Computed values

fcc Cu(111) with a single O adatom per supercell (89 Å² surface supercell) was studied in r2SCAN + Boltzmann transport (remark: this method missed its lab check), where its diffuseness 1 - p of electron scattering (share of drift momentum lost, 0 if specular) equals 0.445, its added resistivity times thickness per surface of a thick film equals 5.19 μΩ cm nm, its diffuse-scattering cross-section per defect equals 21.8 Å² and its rise in resistivity times thickness over the clean surface's, scaled to one defect per nm² equals 2.54 μΩ cm nm. Within LAK + Boltzmann transport, hcp Ru(0001) with one adsorbed Ru atom per cell (101 Å² surface supercell) (remark: the same calculation in r2SCAN missed its lab check) is found to have a diffuseness 1 - p of electron scattering (share of drift momentum lost, 0 if specular) of 0.516, an added resistivity times thickness per surface of a thick film of 3.70 μΩ cm nm, a diffuse-scattering cross-section per defect of 48.7 Å² and a rise in resistivity times thickness over the clean surface's, scaled to one defect per nm² of 3.49 μΩ cm nm. fcc Rh(111) with one surface Rh vacancy per cell (100 Å² surface supercell) was studied in LAK + Boltzmann transport (remark: the same calculation in r2SCAN missed its lab check), where its diffuseness 1 - p of electron scattering (share of drift momentum lost, 0 if specular) equals 0.811, its added resistivity times thickness per surface of a thick film equals 4.20 μΩ cm nm, its diffuse-scattering cross-section per defect equals 15.7 Å² and its rise in resistivity times thickness over the clean surface's, scaled to one defect per nm² equals 0.81 μΩ cm nm. bcc Mo(210) with a flat, clean surface (primitive surface cell) was studied in r2SCAN + Boltzmann transport (remark: this method missed its lab check), where its diffuseness 1 - p of electron scattering (share of drift momentum lost, 0 if specular) equals 0.766, its added resistivity times thickness per surface of a thick film (averaged over current directions) equals 9.08 μΩ cm nm, its added resistivity times thickness per surface of a thick film (current along [001]) equals 8.70 μΩ cm nm, its added resistivity times thickness per surface of a thick film (current along [1-20]) equals 9.45 μΩ cm nm, its diffuseness 1 - p of electron scattering (share of drift momentum lost, 0 if specular) (before relaxation) equals 0.704 and its added resistivity times thickness per surface of a thick film (if it were fully diffuse) equals 11.85 μΩ cm nm. bcc W(100) with one adsorbed C atom per cell (161 Å² surface cell) was studied in LAK + Boltzmann transport (remark: the same calculation in r2SCAN missed its lab check; the bare face reconstructs in this cell), where its diffuseness 1 - p of electron scattering (share of drift momentum lost, 0 if specular) equals 0.652, its added resistivity times thickness per surface of a thick film equals 14.96 μΩ cm nm, its diffuse-scattering cross-section per defect equals 46.6 Å² and its rise in resistivity times thickness over the clean surface's, scaled to one defect per nm² equals 10.69 μΩ cm nm. Within r2SCAN + Boltzmann transport, fluorite PtAl2(110) with one adsorbed C atom per cell (148 Å² surface cell) (remark: this method missed its lab check on pure metals) is found to have a diffuseness 1 - p of electron scattering (share of drift momentum lost, 0 if specular) of 0.642, an added resistivity times thickness per surface of a thick film (averaged over current directions) of 9.34 μΩ cm nm, an added resistivity times thickness per surface of a thick film (current along [1-10]) of 9.23 μΩ cm nm, an added resistivity times thickness per surface of a thick film (current along [001]) of 9.46 μΩ cm nm, a diffuse-scattering cross-section per defect of 41.2 Å² and a rise in resistivity times thickness over the clean surface's, scaled to one defect per nm² of 6.00 μΩ cm nm. Within PBEsol + SOC + Boltzmann transport, fcc Ir(100) with a flat, clean surface (118 Å² surface cell) (remark: the same calculation in r2SCAN missed its lab check) is found to have a diffuseness 1 - p of electron scattering (share of drift momentum lost, 0 if specular) of 0.269, an added resistivity times thickness per surface of a thick film of 2.07 μΩ cm nm, a diffuseness 1 - p of electron scattering (share of drift momentum lost, 0 if specular) (before relaxation) of 0.275 and an added resistivity times thickness per surface of a thick film (if it were fully diffuse) of 7.69 μΩ cm nm. bcc Mo(110) under a thin melt-quenched Al2O3 layer (layer of 49 atoms per nm², mean of 2 samples, 112 Å² surface cell) was studied in r2SCAN + Boltzmann transport (remark: this method missed its lab check; a learned potential made the layer), where its diffuseness 1 - p of electron scattering (share of drift momentum lost, 0 if specular) equals 0.641, its added resistivity times thickness per surface of a thick film (averaged over current directions) equals 6.75 μΩ cm nm, its added resistivity times thickness per surface of a thick film (current along [001]) equals 7.61 μΩ cm nm and its added resistivity times thickness per surface of a thick film (current along [1-10]) equals 5.89 μΩ cm nm. Within PBEsol + Boltzmann transport, Pnma Rh2Si(010) roughened by a half-monolayer strip of its own atoms between two straight steps (step-step distance approx. 14.7 Å, in-plane cell area 161 Å²) (remark: the same calculation in r2SCAN missed its lab check on pure metals) is found to have a diffuseness 1 - p of electron scattering (share of drift momentum lost, 0 if specular) of 0.741, an added resistivity times thickness per surface of a thick film (averaged over current directions) of 16.84 μΩ cm nm, an added resistivity times thickness per surface of a thick film (current along [100], parallel to the steps) of 21.85 μΩ cm nm and an added resistivity times thickness per surface of a thick film (current along [001], across the steps) of 11.76 μΩ cm nm. Within LAK + Boltzmann transport, Al-terminated L12 Al3Sc(100) roughened by a half-monolayer strip of its own atoms between two straight steps (steps about 12.3 Å apart, 100 Å² surface cell) (remark: the same calculation in r2SCAN missed its lab check on pure metals) is found to have a diffuseness 1 - p of electron scattering (share of drift momentum lost, 0 if specular) of 0.535, an added resistivity times thickness per surface of a thick film (averaged over current directions) of 14.39 μΩ cm nm, an added resistivity times thickness per surface of a thick film (current along [010], parallel to the steps) of 8.28 μΩ cm nm and an added resistivity times thickness per surface of a thick film (current along [001], across the steps) of 20.49 μΩ cm nm. CsCl-type RhAl(110) with a flat, clean surface (primitive surface cell) was studied in PBEsol + Boltzmann transport (remark: the same calculation in r2SCAN missed its lab check on pure metals), where its diffuseness 1 - p of electron scattering (share of drift momentum lost, 0 if specular) equals 0.107, its added resistivity times thickness per surface of a thick film (averaged over current directions) equals 2.95 μΩ cm nm, its added resistivity times thickness per surface of a thick film (current along [001]) equals 1.84 μΩ cm nm, its added resistivity times thickness per surface of a thick film (current along [1-10]) equals 4.09 μΩ cm nm, its diffuseness 1 - p of electron scattering (share of drift momentum lost, 0 if specular) (before relaxation) equals 0.100 and its added resistivity times thickness per surface of a thick film (if it were fully diffuse) equals 27.70 μΩ cm nm. Within PBEsol + Boltzmann transport, fluorite CoSi2(110) roughened by a half-monolayer strip of its own atoms between two straight steps (steps about 15.9 Å apart, 120 Å² surface cell) (remark: the same calculation in r2SCAN missed its lab check on pure metals; the bare face reconstructs in this cell) is found to have a diffuseness 1 - p of electron scattering (share of drift momentum lost, 0 if specular) of 0.453, an added resistivity times thickness per surface of a thick film (averaged over current directions) of 7.69 μΩ cm nm, an added resistivity times thickness per surface of a thick film (current along [1-10], parallel to the steps) of 3.11 μΩ cm nm and an added resistivity times thickness per surface of a thick film (current along [001], across the steps) of 12.42 μΩ cm nm. Within LAK + Boltzmann transport, D513 Ni2Al3(11-20) under a thin melt-quenched Al2O3 layer (52 atoms/nm² layer, averaged over 2 samples, 135 Å² surface cell) (remark: the same calculation in r2SCAN missed its lab check on pure metals; a learned potential made the layer) is found to have a diffuseness 1 - p of electron scattering (share of drift momentum lost, 0 if specular) of 0.728, an added resistivity times thickness per surface of a thick film (averaged over current directions) of 23.01 μΩ cm nm, an added resistivity times thickness per surface of a thick film (current along [0001]) of 26.86 μΩ cm nm and an added resistivity times thickness per surface of a thick film (current along [1-100]) of 19.17 μΩ cm nm. flat, uncovered (20-1) face of CuAl in the C2/m structure, ending in a layer of Cu atoms (cut with its top layer 0.84 Å above the next (Al) layer, primitive surface cell, cell with β = 125°) was studied in LAK + Boltzmann transport (remark: the same calculation in r2SCAN missed its lab check on pure metals), where its diffuseness 1 - p of electron scattering (share of drift momentum lost, 0 if specular) equals 0.695, its added resistivity times thickness per surface of a thick film (averaged over current directions) equals 16.79 μΩ cm nm, its added resistivity times thickness per surface of a thick film (current along [010]) equals 8.39 μΩ cm nm, its added resistivity times thickness per surface of a thick film (current along [102]) equals 25.12 μΩ cm nm, its diffuseness 1 - p of electron scattering (share of drift momentum lost, 0 if specular) (before relaxation) equals 0.691 and its added resistivity times thickness per surface of a thick film (if it were fully diffuse) equals 24.17 μΩ cm nm. Within PBEsol + Boltzmann transport, Mo(111) (A2, bcc) with a thin melt-quenched SiO2 cap (39 atoms/nm² layer, averaged over 2 samples, 155 Å² surface cell) (remark: the same calculation in r2SCAN missed its lab check; a learned potential made the layer) is found to have a diffuseness 1 - p of electron scattering (share of drift momentum lost, 0 if specular) of 0.872 and an added resistivity times thickness per surface of a thick film of 9.81 μΩ cm nm. Within LAK + Boltzmann transport, Al-terminated CsCl-type NiAl(100) with an ordered adlayer of one H atom per primitive surface cell (p(1×1) cell) (remark: the same calculation in r2SCAN missed its lab check on pure metals; the layer's order was imposed; the layer has no moiré or disorder to scatter from) is found to have a diffuseness 1 - p of electron scattering (share of drift momentum lost, 0 if specular) of 0.010 and an added resistivity times thickness per surface of a thick film of 0.11 μΩ cm nm. Within PBEsol + Boltzmann transport, I4/mmm Pt2Si(112) with 8.1 O atoms per nm², deposited at random and annealed (mean of 2 samples, 137 Å² surface cell) (remark: the same calculation in r2SCAN missed its lab check on pure metals) is found to have a diffuseness 1 - p of electron scattering (share of drift momentum lost, 0 if specular) of 0.932, an added resistivity times thickness per surface of a thick film (averaged over current directions) of 28.13 μΩ cm nm, an added resistivity times thickness per surface of a thick film (current along [11-1]) of 24.24 μΩ cm nm and an added resistivity times thickness per surface of a thick film (current along [1-10]) of 31.99 μΩ cm nm. Within PBEsol + Boltzmann transport, (110) face of CsCl-type ScAl with an isolated Cl adatom in each surface cell (128 Å² surface supercell) (remark: the same calculation in r2SCAN missed its lab check on pure metals; the bare face reconstructs in this cell) is found to have a diffuseness 1 - p of electron scattering (share of drift momentum lost, 0 if specular) of 0.141, an added resistivity times thickness per surface of a thick film (averaged over current directions) of 5.36 μΩ cm nm, an added resistivity times thickness per surface of a thick film (current along [001]) of 3.61 μΩ cm nm, an added resistivity times thickness per surface of a thick film (current along [1-10]) of 7.01 μΩ cm nm, a diffuse-scattering cross-section per defect of 12.3 Å² and a rise in resistivity times thickness over the clean surface's, scaled to one defect per nm² of 4.68 μΩ cm nm. Within LAK + Boltzmann transport, fcc Ir(111) under a monolayer of hexagonal BN (102 Å² surface cell) (remark: the same calculation in r2SCAN missed its lab check) is found to have a diffuseness 1 - p of electron scattering (share of drift momentum lost, 0 if specular) of 0.490 and an added resistivity times thickness per surface of a thick film of 2.90 μΩ cm nm. Al-terminated θ-CuAl2(100) with a flat, clean surface (cut with its top layer 1.09 Å above the next (Al) layer, primitive surface cell) was studied in r2SCAN + Boltzmann transport (remark: this method missed its lab check on pure metals; the bare face reconstructs in a wider cell), where its diffuseness 1 - p of electron scattering (share of drift momentum lost, 0 if specular) equals 0.342, its added resistivity times thickness per surface of a thick film (averaged over current directions) equals 4.99 μΩ cm nm, its added resistivity times thickness per surface of a thick film (current along [001]) equals 3.56 μΩ cm nm, its added resistivity times thickness per surface of a thick film (current along [010]) equals 6.43 μΩ cm nm, its diffuseness 1 - p of electron scattering (share of drift momentum lost, 0 if specular) (before relaxation) equals 0.373 and its added resistivity times thickness per surface of a thick film (if it were fully diffuse) equals 14.59 μΩ cm nm. Ru/Al(111) interface with fcc Al and a thin melt-quenched Ru layer (29 atoms/nm² layer, averaged over 2 samples, 111 Å² surface cell) was studied in PBEsol + Boltzmann transport (remark: the same calculation in r2SCAN missed its lab check; a learned potential made the layer; so thin a layer can crystallize, which makes the result depend on the cell), where its diffuseness 1 - p of electron scattering (share of drift momentum lost, 0 if specular) equals 0.924 and its added resistivity times thickness per surface of a thick film equals 8.25 μΩ cm nm. Within LAK + Boltzmann transport, silicon-terminated (10-11) surface of C40 VSi2, flat and clean (as-cut d_12 = 0.60 Å, second layer (Si), 1x1 surface unit cell) (remark: the same calculation in r2SCAN missed its lab check on pure metals) is found to have a diffuseness 1 - p of electron scattering (share of drift momentum lost, 0 if specular) of 0.576, an added resistivity times thickness per surface of a thick film (averaged over current directions) of 21.10 μΩ cm nm, an added resistivity times thickness per surface of a thick film (current along [1-210]) of 17.55 μΩ cm nm, an added resistivity times thickness per surface of a thick film (current along [10-1-2]) of 24.69 μΩ cm nm, a diffuseness 1 - p of electron scattering (share of drift momentum lost, 0 if specular) (before relaxation) of 0.590 and an added resistivity times thickness per surface of a thick film (if it were fully diffuse) of 36.62 μΩ cm nm. Within PBEsol + Boltzmann transport, Zr2Si(101)-Zr (CuAl2 prototype), flat clean surface (as-cut d_12 = 0.38 Å, second layer (Si), 1x1 surface unit cell) (remark: the same calculation in r2SCAN missed its lab check on pure metals) is found to have a diffuseness 1 - p of electron scattering (share of drift momentum lost, 0 if specular) of 0.690, an added resistivity times thickness per surface of a thick film (averaged over current directions) of 35.15 μΩ cm nm, an added resistivity times thickness per surface of a thick film (current along [010]) of 25.44 μΩ cm nm, an added resistivity times thickness per surface of a thick film (current along [10-1]) of 44.71 μΩ cm nm, a diffuseness 1 - p of electron scattering (share of drift momentum lost, 0 if specular) (before relaxation) of 0.697 and an added resistivity times thickness per surface of a thick film (if it were fully diffuse) of 50.98 μΩ cm nm. fcc Al(111) roughened by a two-layer-high mound of about one monolayer of its own atoms (111 Å² surface supercell) was studied in PBEsol + Boltzmann transport (remark: the same calculation in r2SCAN missed its lab check), where its diffuseness 1 - p of electron scattering (share of drift momentum lost, 0 if specular) equals 0.998 and its added resistivity times thickness per surface of a thick film equals 8.91 μΩ cm nm. Within r2SCAN + Boltzmann transport, face-centred cubic copper (110) with a thin melt-quenched TiN cap layer (44 atoms/nm² layer, averaged over 2 samples, 108 Å² surface cell) (remark: this method missed its lab check; a learned potential made the layer; so thin a layer can crystallize, which makes the result depend on the cell) is found to have a diffuseness 1 - p of electron scattering (share of drift momentum lost, 0 if specular) of 0.906, an added resistivity times thickness per surface of a thick film (averaged over current directions) of 11.92 μΩ cm nm, an added resistivity times thickness per surface of a thick film (current along [1-10]) of 11.54 μΩ cm nm and an added resistivity times thickness per surface of a thick film (current along [001]) of 12.29 μΩ cm nm. (010) face of MnP-type NiSi with an isolated O adatom in each surface cell (114 Å² surface supercell) was studied in r2SCAN + Boltzmann transport (remark: this method missed its lab check on pure metals), where its diffuseness 1 - p of electron scattering (share of drift momentum lost, 0 if specular) equals 0.716, its added resistivity times thickness per surface of a thick film (averaged over current directions) equals 15.52 μΩ cm nm, its added resistivity times thickness per surface of a thick film (current along [100]) equals 11.88 μΩ cm nm, its added resistivity times thickness per surface of a thick film (current along [001]) equals 19.15 μΩ cm nm, its diffuse-scattering cross-section per defect equals 36.8 Å² and its rise in resistivity times thickness over the clean surface's, scaled to one defect per nm² equals 7.97 μΩ cm nm. C49 ZrSi2(001) with a flat, clean surface (primitive surface cell) was studied in r2SCAN + Boltzmann transport (remark: this method missed its lab check on pure metals), where its diffuseness 1 - p of electron scattering (share of drift momentum lost, 0 if specular) equals 0.298, its added resistivity times thickness per surface of a thick film (averaged over current directions) equals 20.36 μΩ cm nm, its added resistivity times thickness per surface of a thick film (current along [100]) equals 25.29 μΩ cm nm, its added resistivity times thickness per surface of a thick film (current along [010]) equals 15.42 μΩ cm nm, its diffuseness 1 - p of electron scattering (share of drift momentum lost, 0 if specular) (before relaxation) equals 0.286 and its added resistivity times thickness per surface of a thick film (if it were fully diffuse) equals 68.40 μΩ cm nm. IrAl (CsCl-type) (110) plane, no roughness or adsorbates (101 Å² surface supercell) was studied in PBEsol + SOC + Boltzmann transport (remark: the same calculation in r2SCAN missed its lab check on pure metals), where its diffuseness 1 - p of electron scattering (share of drift momentum lost, 0 if specular) equals 0.193, its added resistivity times thickness per surface of a thick film (averaged over current directions) equals 8.37 μΩ cm nm, its added resistivity times thickness per surface of a thick film (current along [001]) equals 1.43 μΩ cm nm, its added resistivity times thickness per surface of a thick film (current along [1-10]) equals 15.12 μΩ cm nm, its diffuseness 1 - p of electron scattering (share of drift momentum lost, 0 if specular) (before relaxation) equals 0.205 and its added resistivity times thickness per surface of a thick film (if it were fully diffuse) equals 43.39 μΩ cm nm.